Calculated properties

We ran PET-OMat-S (machine-learned potential) on TiNbNiAl5 (space group P2) and found that its formation energy from the elements is -0.35 eV per atom.
When BaSbSe2F (space group P2_1/c) is calculated with r2SCAN+D3(BJ), the formation energy from the elements is -1.94 eV per atom.